With HSE06 on r2SCAN geometries, we obtain for an O atom (bonded to 2 In and 1 Ga; 2.64 Å from the defect) at interstitial H (charge -1; as H on metal; nearest metals In at 1.9 Å, In at 2.0 Å, Ga at 2.7 Å, Ga at 2.8 Å and Zn at 3.0 Å) in amorphous phase of InGaZnO4 (3 K/ps quench) (remark: such values missed their lab check; a learned potential made the glass; usually not the lowest form at this charge) an oxygen-17 quadrupolar coupling C_Q of 5.11 MHz.
Calculations on an O atom (bonded to 3 In and 1 Zn; 3.00 Å from the defect) at interstitial H (charge +1; as a hydroxyl; nearest metals Zn at 2.3 Å, In at 2.6 Å, In at 2.6 Å, Zn at 2.6 Å and In at 2.9 Å) in amorphous oxide of In and Zn in the atomic ratio 2:1 with LAK on r2SCAN geometries (remark: such values missed their lab check; a learned potential made the glass) yield an oxygen-17 quadrupolar coupling C_Q of -2.61 MHz.
With HSE06 on r2SCAN geometries, we obtain for an O atom (bonded to 3 In and 1 Ga; 3.67 Å from the defect) at interstitial H (charge -1; as H on metal; nearest metals In at 1.8 Å, In at 1.9 Å, Ga at 2.8 Å, In at 3.4 Å and Ga at 3.5 Å) in amorphous multicomponent oxide with In, Ga and Zn cations in a mole ratio of 2:1:1 (remark: such values missed their lab check; a learned potential made the glass; usually not the lowest form at this charge) an oxygen-17 quadrupolar coupling C_Q of -3.57 MHz.
Calculations on an O atom (bonded to 2 In and 2 Zn at 1.90 to 2.29 Å) in amorphous multicomponent oxide with In, Ga and Zn cations in a mole ratio of 3:1:2 (defect-free, quenched sample 1) with HSE06 on r2SCAN geometries (remark: such values missed their lab check; a learned potential made the glass) yield an oxygen-17 quadrupolar coupling C_Q of -2.63 MHz.
With r²SCAN, we obtain for an O atom (bonded to 1 Ga and 3 Zn; 3.38 Å from the defect) at interstitial H (charge +1; as a hydroxyl; nearest metals Zn at 2.2 Å, Zn at 2.4 Å, Zn at 2.4 Å, Ga at 2.6 Å and Zn at 2.8 Å) in amorphous multicomponent oxide with In, Ga and Zn cations in a mole ratio of 1:3:6 (remark: such values missed their lab check; a learned potential made the glass; includes a lasting rearrangement of the glass) an oxygen-17 quadrupolar coupling C_Q of -2.49 MHz and a η_Q of 0.75.
With HSE06 on r2SCAN geometries, we obtain for an O atom (bonded to 3 In; 2.93 Å from the defect) at an O vacancy holding two H (charge +2; as one H on metal and a hydroxyl; the missing O was bonded to 3 In; nearest metals In at 1.8 Å, In at 2.3 Å, In at 2.3 Å, In at 3.2 Å and In at 3.6 Å) in amorphous multicomponent oxide with In, Ga and Zn cations in a mole ratio of 10:1:1 (remark: such values missed their lab check; a learned potential made the glass) an oxygen-17 quadrupolar coupling C_Q of 6.21 MHz.
Calculations on an O atom (neighbours Ga at 1.86 Å (which has 5 O), Zn at 2.00 Å (5 O), In at 2.20 Å (6 O), Zn at 2.40 Å (4 O); 2.91 Å from the defect) at interstitial H (charge -1; as H on metal; nearest metals Zn at 1.6 Å, Ga at 2.2 Å, Zn at 2.7 Å, Ga at 2.9 Å and In at 3.0 Å) in amorphous multicomponent oxide with In, Ga and Zn cations in a mole ratio of 1:3:2 with LAK on r2SCAN geometries (remark: such values missed their lab check; a learned potential made the glass; usually not the lowest form at this charge) yield an oxygen-17 quadrupolar coupling C_Q of 3.71 MHz and a η_Q of 0.45.
Calculations on an O atom (bonded to 2 In and 1 Ga; to 3 In and 1 Ga without the defect; 1.78 Å from the defect) at interstitial H (charge +1; as a hydroxyl; nearest metals Ga at 2.5 Å, Ga at 2.6 Å, Ga at 2.6 Å, In at 2.8 Å and In at 2.9 Å) in amorphous In-Ga oxide (In:Ga = 2:1) with HSE06 on r2SCAN geometries (remark: such values missed their lab check; a learned potential made the glass) yield an oxygen-17 quadrupolar coupling C_Q of -2.62 MHz.
With HSE06 on r2SCAN geometries, we obtain for an O atom (bonded to 1 In, 1 Ga and 2 Zn; 3.16 Å from the defect) at an O vacancy holding two H (charge +2; as one H on metal and a hydroxyl; the missing O was bonded to 1 In and 3 Zn; nearest metals Zn at 1.7 Å, Zn at 2.2 Å, Zn at 2.2 Å, In at 2.5 Å and Zn at 3.0 Å) in amorphous multicomponent oxide with In, Ga and Zn cations in a mole ratio of 2:1:3 (remark: such values missed their lab check; a learned potential made the glass) an oxygen-17 quadrupolar coupling C_Q of 2.19 MHz.
Calculations on an O atom (bonded to 4 In; 3.08 Å from the defect) at an O vacancy holding one H (charge +1; as H on metal; the missing O was bonded to 2 In, 1 Ga and 1 Zn; nearest metals Ga at 1.9 Å, In at 2.4 Å, In at 2.5 Å, Zn at 2.6 Å and In at 3.4 Å) in amorphous multicomponent oxide with In, Ga and Zn cations in a mole ratio of 3:1:1 with HSE06 on r2SCAN geometries (remark: such values missed their lab check; a learned potential made the glass) yield an oxygen-17 quadrupolar coupling C_Q of -2.03 MHz.
With HSE06 on r2SCAN geometries, we obtain for an O atom (bonded to 4 In; 3.10 Å from the defect) at interstitial H (charge +1; as a hydroxyl; nearest metals Zn at 2.2 Å, In at 2.5 Å, In at 2.5 Å, Zn at 2.7 Å and In at 2.8 Å) in amorphous oxide of In and Zn in the atomic ratio 5:1 (remark: such values missed their lab check; a learned potential made the glass) an oxygen-17 quadrupolar coupling C_Q of 1.90 MHz.
Calculations on an O atom (bonded to 2 In and 1 Ga at 1.84 to 2.13 Å) in amorphous multicomponent oxide with In, Ga and Zn cations in a mole ratio of 4:2:3 (defect-free, quenched sample 1) with LAK on r2SCAN geometries (remark: such values missed their lab check; a learned potential made the glass) yield an oxygen-17 quadrupolar coupling C_Q of 4.28 MHz.
With HSE06 on r2SCAN geometries, we obtain for an O atom (bonded to 2 In and 2 Ga; 2.97 Å from the defect) at an O vacancy holding two H (charge 0; as two H on metals; the missing O was bonded to 1 In and 2 Ga; nearest metals Ga at 1.8 Å, In at 2.2 Å, Ga at 2.5 Å, Ga at 2.9 Å and Ga at 3.5 Å) in amorphous oxide of In and Ga in the atomic ratio 3:1 (remark: such values missed their lab check; a learned potential made the glass) an oxygen-17 quadrupolar coupling C_Q of 4.62 MHz.
With HSE06 on r2SCAN geometries, we obtain for an O atom (bonded to 1 In, 1 Ga and 1 Zn; 3.32 Å from the defect) at interstitial H (charge +1; as a hydroxyl; nearest metals Ga at 2.3 Å, Zn at 2.4 Å, Ga at 2.5 Å, Zn at 2.7 Å and Ga at 2.9 Å) in amorphous multicomponent oxide with In, Ga and Zn cations in a mole ratio of 1:2:1 (remark: such values missed their lab check; a learned potential made the glass) an oxygen-17 quadrupolar coupling C_Q of 4.81 MHz.
Calculations on an O atom (bonded to 2 In and 2 Zn; 3.66 Å from the defect) at interstitial H (charge -1; as H on metal; nearest metals In at 1.9 Å, Zn at 1.9 Å, Zn at 3.0 Å, In at 3.1 Å and In at 3.3 Å) in amorphous In-Ga-Zn oxide (In:Ga:Zn = 5:1:6) with LAK on r2SCAN geometries (remark: such values missed their lab check; a learned potential made the glass; usually not the lowest form at this charge) yield an oxygen-17 quadrupolar coupling C_Q of 2.36 MHz.
With r²SCAN, we obtain for an O atom (bonded to 1 In and 2 Zn; 1.58 Å from the defect) at interstitial H (charge -1; as a hydroxyl; nearest metals Zn at 2.4 Å, Zn at 2.4 Å, Zn at 2.5 Å, In at 2.7 Å and In at 3.0 Å) in amorphous oxide of In and Zn in the atomic ratio 1:1 (remark: such values missed their lab check; a learned potential made the glass; it may ionize in a larger cell; metals trap two of the electrons, and in HSE06 such forms are almost never as stable as charge +1) an oxygen-17 quadrupolar coupling C_Q of 3.75 MHz and a η_Q of 0.18.
Calculations on an O atom (bonded to 4 In at 2.15 to 2.60 Å) in amorphous In2O3 (defect-free, quenched sample 1) with r2SCAN with semicore states (remark: such values missed their lab check; a learned potential made the glass) yield an oxygen-17 quadrupolar coupling C_Q of 3.40 MHz.
Calculations on an O atom (neighbours Ga at 1.80 Å (which has 4 O), Ga at 1.92 Å (5 O), In at 2.11 Å (5 O); 3.92 Å from the defect) at interstitial H (charge -1; as H on metal; nearest metals In at 1.8 Å, Zn at 2.1 Å, In at 2.6 Å, Zn at 2.8 Å and In at 3.0 Å) in amorphous multicomponent oxide with In, Ga and Zn cations in a mole ratio of 4:1:1 with LAK on r2SCAN geometries (remark: such values missed their lab check; a learned potential made the glass; usually not the lowest form at this charge; the sign means little, as η is near 1) yield an oxygen-17 quadrupolar coupling C_Q of 4.51 MHz and a η_Q of 0.97.
With LAK on r2SCAN geometries, we obtain for an O atom (bonded to 1 In and 2 Zn; 3.13 Å from the defect) at interstitial H (charge -1; as H on metal; nearest metals Zn at 1.7 Å, Zn at 1.7 Å, Zn at 2.7 Å, In at 2.9 Å and Zn at 3.0 Å) in amorphous multicomponent oxide with In, Ga and Zn cations in a mole ratio of 1:1:2 (remark: such values missed their lab check; a learned potential made the glass; usually not the lowest form at this charge) an oxygen-17 quadrupolar coupling C_Q of 4.54 MHz.
With r²SCAN, we obtain for an O atom (bonded to 4 Zn at 1.95 to 2.04 Å) in amorphous Ga-Zn oxide (Ga:Zn = 1:5) (defect-free, quenched sample 2) (remark: such values missed their lab check; a learned potential made the glass) an oxygen-17 quadrupolar coupling C_Q of 2.76 MHz and a η_Q of 0.36.
With r2SCAN with semicore states, we obtain for an O atom (bonded to 3 In and 1 Zn at 1.95 to 2.24 Å) in amorphous multicomponent oxide with In, Ga and Zn cations in a mole ratio of 5:1:3 (defect-free, quenched sample 3) (remark: such values missed their lab check; a learned potential made the glass) an oxygen-17 quadrupolar coupling C_Q of 3.65 MHz.
Calculations on an O atom (bonded to 3 In and 1 Ga; 3.72 Å from the defect) at interstitial H (charge +1; as a hydroxyl; nearest metals Ga at 2.4 Å, Ga at 2.5 Å, In at 2.5 Å, In at 2.6 Å and Ga at 3.1 Å) in amorphous oxide of In and Ga in the atomic ratio 1:1 with LAK on r2SCAN geometries (remark: such values missed their lab check; a learned potential made the glass) yield an oxygen-17 quadrupolar coupling C_Q of -1.58 MHz.
With LAK on r2SCAN geometries, we obtain for an O atom (bonded to 3 Ga; 3.38 Å from the defect) at an O vacancy holding two H (charge +2; as one H on metal and a hydroxyl; the missing O was bonded to 3 Ga; nearest metals Ga at 1.8 Å, Ga at 1.9 Å, Ga at 2.4 Å, Ga at 3.1 Å and Ga at 3.5 Å) in amorphous Ga2O3 (a-Ga2O3) (remark: such values missed their lab check; a learned potential made the glass) an oxygen-17 quadrupolar coupling C_Q of 5.71 MHz.